Computed values

We ran BEEF-vdW on rescaled rev-vdW-DF2 geometries on interstitial hydrogen beneath the stepped Ir(211) surface (7 H adatoms per cell (9.6 nm⁻²), the most weakly bound one moved to its preferred subsurface site no deeper than 2.15 Å while the rest remain adsorbed) (remark: the same calculation in rev-vdW-DF2 missed its lab check on pure metals) and found that its energy difference ΔE with respect to H at the surface adsorption site is 1.28 eV.